Calculated properties

F-containing a-Al₂O₃ after O → 2 F exchange at 3.6 O/nm² (rearranged structure), reaction O(surface) + 2 HF(g) → 2 F(surface) + H2O(g), 1.11 nm² surface cell | RPBE//r²SCAN+rVV10 (remark: not checked against measurements; a rebuilt layer, which a real surface needn't reach; one patch of a glass that a learned potential made) | average reaction energy from zero to this coverage: -0.93 eV | coverage-averaged reaction energy, 2.7 nm⁻² → this coverage: -0.16 eV
clean β-Ga₂O₃(010) slab, surface Ga atom (bonded to 3 O, and to F of the adsorbate; 0.1 Å below the adsorbate-free surface's top heavy atom; Ga-O 1.80 to 1.88 Å, Ga-adsorbate F 1.89 Å) beside reacted HF (split into F (on Ga) and H (on O)), surface coverage 0.73 nm⁻² | r²SCAN ΔSCF on r²SCAN+rVV10 geometries (remark: its lab check passed, but had no case like this; the surface is metastable, as it has a lower form; other products may be lower) | Ga 2p3/2 binding energy shift relative to the substrate peak: 1.07 eV | initial-state contribution to the Ga 2p3/2 core-level shift relative to the substrate peak: 0.79 eV | final-state relaxation term in BE(Ga 2p3/2) − BE(substrate Ga 2p3/2): 0.28 eV
the reaction Mo(C6H6)2(NH3)* → Mo(C6H6)(NH3)* + C6H6* on Mo/N-terminated β-Mo2N(001) | RPBE//rev-vdW-DF2 (remark: an adsorbate's ring lies on the surface, and has nearly left its metal) | activation energy (Ea) relative to the adsorbed reactant state: 0.57 eV
a-InGaZnO (In:Ga:Zn = 5:1:6), In atom (with a share of the trapped electrons; neighbours O at 2.11, 2.14, 2.20 and 2.38 Å; nearest metal Ga at 2.75 Å; 5.27 Å from the defect) at interstitial H (charge -1; as a hydroxyl; nearest metals Zn at 2.4 Å, Zn at 2.4 Å, Zn at 2.4 Å, Ga at 2.6 Å and In at 2.7 Å) | LAK on r²SCAN geometries (remark: such values missed their lab check, which had only other elements; a learned potential made the glass; it may ionize in a larger cell; metals trap two of the electrons, and in HSE06 such forms are almost never as stable as charge +1; includes a lasting rearrangement of the glass) | ¹¹⁵In NMR quadrupolar coupling parameter C_Q: 85 MHz | η (EFG): 0.54
Ga1 N1, substitutional niobium on the gallium site, charge +1, spin 1/2, about C1 symmetry, nucleus: Nb with 4 N at 1.98 to 2.05 Å, part of the defect and with the most spin | HSE06 | Voronoi atomic spin population ρ: 0.753 electrons | net s-electron spin within the atom's projector augmented-wave sphere: 0.007 electrons | integrated p spin density inside the atomic PAW sphere: 0.004 electrons | d-orbital spin population in the atom's PAW sphere: 0.724 electrons
Ba-W co-doped m-HfO₂ (P21/c), 6.25 cat% Ba and 6.25 cat% W, unstressed, disorder represented by a single Hf₂₈Ba₂W₂O₆₄ quasirandom cell | HSE06 on r²SCAN+rVV10 geometries (remark: not checked against measurements) | HOMO energy relative to the polar Pca2_1 phase, anion-aligned: -0.03 eV | conduction band minimum relative to that of the polar Pca21 phase (aligned at the anions): 0.17 eV
Si-N bond breaking by acid hydrolysis (H₃O⁺, aqueous) in the SiF₃-NHBH₂ cluster model of SiBN, explicit solvation by 3 further H2O, 1 mol dm⁻³ etchant, by an associative mechanism | ωB97M-V/SMD//B3LYP-D4 (remark: this method missed its lab check; the change with temperature is unreliable; probably too high, as the hydronium must stay beside the bond; ωB97M-V's Si-N barriers are far below those from measured etch rates) | ΔG‡(80 °C, largest rise from reactants or any earlier minimum): 98.8 kJ mol⁻¹ | log10(k_Eyring/s⁻¹) per bond at 80 °C with 1 mol/L etchant: -1.7 | ΔG‡(160 °C, largest rise from reactants or any earlier minimum): 113.7 kJ mol⁻¹ | log10(k_Eyring/s⁻¹) per bond at 160 °C with 1 mol/L etchant: -0.8
amorphous ternary oxide containing indium and zinc in a mole ratio of 1 to 5, Zn atom (bonded to 5 O; 2.64 Å from the defect) at interstitial H (charge +1; as a hydroxyl; nearest metals Zn at 2.4 Å, Zn at 2.5 Å, Zn at 2.5 Å, Zn at 2.6 Å and Zn at 2.6 Å) | HSE06 on r²SCAN geometries (remark: such values missed their lab check; a learned potential made the glass; includes a lasting rearrangement of the glass) | ⁶⁷Zn quadrupolar coupling constant C_Q: 15.7 MHz
α-quartz SiO2 (space group P3221), N on O's site next to interstitial Na, charge -1, spin 1/2, about C1 symmetry, nucleus: O with 2 Si at 1.59 to 1.66 Å, 1.66 Å from the atom with the most spin | PBEsol on HSE06 geometries (remark: this charge is never the stable one) | ¹⁷O Fermi contact term: -20.0 MHz | ¹⁷O dipolar hyperfine coupling T (A∥ = a_iso + 2T): -1.87 MHz | ¹⁷O NQCC: -5.11 MHz | Voronoi atomic spin population ρ: 0.016 electrons
hydroxylated monoclinic HfO2(-111), with 2.3 terminal OH and 2.3 bridging OH per nm², after adding 3.1 HF per nm², one impact of a neutral 25 eV Ar atom, incident along the normal, aimed at a point 0.1 Å from the highest Hf atom, on a line that passes 0.69 Å from F 0.3 Å above the top and 0.10 Å from Hf 1.6 Å below the top, slab at 0 K, at the moment of the greatest force on the projectile | r2SCAN (remark: not checked against measurements; one trajectory, not a mean) | potential energy V (zero for the slab at rest with the projectile far away): 7.57 eV
AlCl2I adsorbed on Al-terminated Ni2Al3(10-11) | RPBE//rev-vdW-DF2 (remark: the same calculation in rev-vdW-DF2 missed its lab check) | adsorption energy E_ads (negative = bound): -1.89 eV | E_f (vs. Al(s), HCl(g), HI(g), H₂(g)): -4.70 eV
a Si dangling bond (backed by three O) near the interface of SiO2 on Si(001), 3.1 Å into the amorphous SiO2 from interface 1, total charge 0, reaction: Si• + H2O → Si-OH + H | RPBE (remark: one path at one site in one model; the bonds that change differ from those named; the released atom ends up bonded, not free; not checked against measurements) | reverse activation energy: 1.51 eV
product complex of the gas-phase protolysis Ru(CH3)Cp(CO)2 + HCl → Ru(CH3)Cl(CO)2 + CpH, singlet spin state | PW6B95-D3(BJ)//ωB97X-D3(BJ) (remark: not checked against measurements) | 298 K enthalpy referenced to the isolated reactants: 39.3 kJ mol⁻¹
polar orthorhombic Hf₀.₅Zr₀.₅O₂ (space group 29) with cation-site Zn at 3.12% and compensating O vacancies on 1.56% of the O sublattice, (111) film, +2% biaxial strain, one Zr₁₆Hf₁₅ZnO₆₃ SQS, lowest-barrier unconstrained switching path found, 32 f.u. | PBEsol (remark: not checked against measurements) | polarisation switching barrier: 20.3 meV per formula unit
amorphous InGaZnO4, one Kr atom | transition-state theory on r²SCAN+rVV10 (remark: not checked against measurements; a learned potential made the glass; uncertain by an order of magnitude or more; a real film may be far more permeable; in some cells a lower path may be missing, or the gas only turns or shifts at the saddle, or one of the path's saddles is unconfirmed, so the barrier may be too low) | common logarithm of the infinite-dilution permeability in mol m⁻¹ s⁻¹ Pa⁻¹ at T = 25 °C (median of 5 supercells): -94.6 | common logarithm of the infinite-dilution permeability in mol m⁻¹ s⁻¹ Pa⁻¹ at T = 200 °C (median of 5 supercells): -65.0 | common logarithm of the infinite-dilution permeability in mol m⁻¹ s⁻¹ Pa⁻¹ at T = 400 °C (median of 5 supercells): -50.0
free-standing ZrO₂ slab (parent phase: polar orthorhombic Pca21, orientation: (010), cation layers: 6), polar along c, 2×1 lateral cell, bare faces, 2 Y for Zr with 1 O vacancy per 54 Å², dopants in the innermost layers | r²SCAN+rVV10 (remark: not checked against measurements; the doped film is only metastable; includes a rearrangement of a face) | dopant solution energy (bixbyite Y₂O₃ consumed, monoclinic ZrO₂ formed): -0.190 eV per Y | absolute value of the change in the vacuum potential jump on dopant incorporation: 0.13 eV
rutile SnO₂ (space group P4₂/mnm), substitutional tantalum on the tin site neighboring substitutional zinc on the tin site, minimum-energy configuration at every charge state | DD-r²SCAN (remark: not checked against measurements) | trap level Et − Ev (0/-): 1.56 eV | pressure coefficient of the (0/-1) transition level relative to the valence band maximum: -3 meV/GPa | d(EC − ET)/dp, 0/-1 level: 57 meV/GPa
a-InGaZnO (In:Ga:Zn = 2:3:1), O atom (bonded to 2 In and 1 Ga; 2.66 Å from the defect) at interstitial H (charge -1; as a hydroxyl; nearest metals Zn at 2.4 Å, Ga at 2.6 Å, In at 2.7 Å, In at 2.8 Å and Ga at 3.0 Å) | HSE06 on r²SCAN geometries (remark: such values missed their lab check; a learned potential made the glass; it may ionize in a larger cell; metals trap two of the electrons, and in HSE06 such forms are almost never as stable as charge +1) | electric quadrupole coupling constant C_Q of the O-17 nucleus: 5.39 MHz
tetragonal GeO₂, substitutional nitrogen on the oxygen site neighboring substitutional nitrogen on the oxygen site, charge -1, spin 1/2, about C1 symmetry, nucleus: O with 3 Ge at 1.85 to 1.91 Å, 2.71 Å from the atom with the most spin | r²SCAN on HSE06 geometries | ¹⁷O NQCC: 7.36 MHz | Voronoi atomic spin population ρ: 0.013 electrons
monolayer MoS₂, one impact of a neutral 25 eV Ne atom, θ = 0°, trajectory passing 1.44 Å from one outermost S and 1.89 Å from a second outermost S, substrate at 0 K | PBEsol molecular dynamics (remark: not checked against measurements; one trajectory, not a mean) | number of target bonds broken and not re-formed: 0.00
amorphous ternary oxide containing indium and zinc in a mole ratio of 1 to 1, Zn atom (bonded to 3 O; to 4 O without the defect; 3.10 Å from the defect) at an O vacancy holding one H (charge -1; as H on metal; the missing O was bonded to 3 In; nearest metals In at 2.1 Å, In at 2.2 Å, In at 2.3 Å, Zn at 3.1 Å and Zn at 3.2 Å) | r2SCAN (remark: not checked against measurements; a learned potential made the glass; it may ionize in a larger cell; metals trap two of the electrons, and in HSE06 such forms are almost never as stable as charge +1; without the cell's charged background, about 0.2 eV higher per unit of positive charge; with the core hole its sign may differ) | initial-state Zn 1s core-level binding energy shift relative to the Zn average in the defect-free film: 0.48 eV | initial-state ΔBE(Zn 1s) vs. the same atom without the defect: 0.13 eV
HBr on hydroxylated m-ZrO₂(1̄11) (2.3 terminal OH, 2.3 bridging OH, 2.3 H₂O per nm²), intact molecule, surface coverage 0.75 nm^-2 | r²SCAN+rVV10 (remark: at best metastable, as a reacted form is lower in r2SCAN+rVV10) | closest bonding distance of adsorbate Br to surface Zr: 3.12 Å | largest Br-H bond length change upon adsorption: 0.008 Å
the reaction Si2H6* → 2 SiH3* on Co/Si-terminated CoSi(100) precovered with 1.9 (EtCp) per nm², 1.56 nm² cell | RPBE//rev-vdW-DF2 (remark: the barrier may be too high, as the path starts above the reactants' lowest state; a lower path, on which other bonds change too, may exist; the clean surface's value is doubtful; the clean surface's cell may differ in width) | ETS(covered) − ETS(clean), both relative to the gas phase: 0.53 eV
porous organosilicate glass (SiCOH) with two methyl groups to three Si (modelled as Si27C18O45H54), reaction Si-O + CH3OH → Si-OCH3 + H-O of one molecule with one Si-O bond, at one 1.62 Å bond picked as typical, with the attacked Si bonded to 3 O and 1 C, and the leaving O to 2 Si at an angle of 150° to the bond | rev-vdW-DF2 on r²SCAN+rVV10 geometries (remark: the same calculation in r2SCAN+rVV10 missed its lab check on reaction energies; the glass is a bond-switching model) | reaction energy relative to the gas-phase molecule and the pristine glass (negative = exothermic): 0.17 eV